First-principles data

hybrid DFT (HSE06) gives Si on N's site in Ta3N5 (Cmcm) (on the 8f site with 4 Ta neighbours at a mean 2.12 Å) (remark: this charge state isn't settled) a shortest Si–N bond length, q = -1 of 1.83 Å and a Si dopant offset from the lattice site at q = -1 of 2.27 Å. hybrid DFT (HSE06) gives Si on N's site in h-BN (P63/mmc) a shortest Si–N bond length, q = +3 of 1.91 Å, a Si dopant offset from the lattice site at q = +3 of 1.12 Å, a shortest Si–B bond length, q = +1 of 1.89 Å, a Si dopant offset from the lattice site at q = +1 of 1.28 Å, a shortest Si–B bond length, q = 0 of 1.88 Å and a Si dopant offset from the lattice site at q = 0 of 1.13 Å. DFT (r2SCAN) gives Si on N's site in wurtzite InN (P63mc) a shortest Si–N bond length, q = +4 of 1.76 Å and a Si dopant offset from the lattice site at q = +4 of 3.09 Å. DD-RSH-CAM predicts that the Si_B defect in Al7BN8 (#8) (ordered phase of the alloy) (remark: this charge state isn't settled) has a shortest Si–N bond length, q = +1 of 1.77 Å, a Si dopant offset from the lattice site at q = +1 of 0.04 Å, a shortest Si–N bond length, q = -1 of 1.75 Å and a Si dopant offset from the lattice site at q = -1 of 0.07 Å. hybrid DFT (HSE06) predicts that the Si_N defect in Al7InN8 (#8) (ordered-alloy cell, site 2a, Al coordination number 4, mean interatomic distance to these Al atoms 1.94 Å) has a shortest Si–N bond length, q = +5 of 1.86 Å, a Si dopant offset from the lattice site at q = +5 of 1.61 Å, a shortest Si–Al bond length, q = +1 of 2.32 Å, a Si dopant offset from the lattice site at q = +1 of 0.17 Å, a shortest Si–Al bond length, q = 0 of 2.30 Å and a Si dopant offset from the lattice site at q = 0 of 0.15 Å. hybrid DFT (HSE06) predicts that the Si_i defect in Al3YN4 (#8) (ordered phase of the alloy) (remark: this charge state isn't settled) has a shortest Si–N bond length, q = -1 of 1.76 Å and a shortest Si–N bond length, q = -2 of 1.72 Å.